[mBEEF] SrNbO₃ (space group P4/mbm, #127): theoretical band gap = 0.00 eV
[PBEsol] Rb₄AuI₂Cl (space group P2/m, #10), at the lattice parameters of Cs₄AuI₂Cl: lowest optical phonon at the zone centre (negative if imaginary) = 24.99 cm⁻¹, mean electronic relative permittivity = 2.764, long-wavelength refractive index (mean over directions) = 1.663